Computed values

Q: What does HSE06 on r2SCAN+rVV10 geometries give for Eu-doped antipolar orthorhombic Pbca Hf0.5Zr0.5O2 with 6.25% Eu on the cation sites and 1.56% charge-compensating O vacancies on the O sites (fully relaxed, single Hf15Zr15Eu2O63 SQS) (remark: not checked against measurements)?
A: The ΔE relative to the polar Pca2_1 phase is -5.7 meV per formula unit.

Q: What does LDA give for monoclinic (P21/c) ZrO2 with Sc on 3.12% of the cation sites and H on 1.56% of the anion sites (stress-free, one quasi-random Zr31ScO63H cell) (remark: not checked against measurements)?
A: The ΔE relative to the polar Pca2_1 phase is -41.3 meV per formula unit.

Q: What does r²SCAN give for antipolar orthorhombic (Pbca) ZrO2 with N on 1.56% of the anion sites and F on 1.56% of the anion sites (Zr32O62NF supercell, cell shape and volume relaxed to zero stress) (remark: not checked against measurements)?
A: The ΔE relative to the polar Pca2_1 phase is -8.5 meV per formula unit.

Q: What does HSE06 on r2SCAN+rVV10 geometries give for non-polar orthorhombic (Pbcn) HfO2 with S on 3.12% of the anion sites (Hf32O62S2 supercell, cell shape and volume relaxed to zero stress) (remark: not checked against measurements)?
A: The ΔE relative to the polar Pca2_1 phase is -37.6 meV per formula unit.